First-principles data

Si₆CGe₅ (P3m1), at 4 GPa
functional: DFT-PBE
theoretical band gap: 0.00 eV

FeCo3Ni (Cm), -2.25% biaxial strain in the (001) plane
functional: DFT-PBEsol
volume: 10.3 Å³ per atom

Pb₂TiSnO₆ (lead titanium tin oxide) (Amm2)
functional: DFT-PBEsol
remark: without LO-TO splitting
highest zone-center phonon frequency: 769 cm⁻¹

RhIrAl₂ intermetallic (P4/mmm)
functional: LAK
remark: doubtful: it includes the strain energy of another functional's geometry
formation energy: -1.11 eV per atom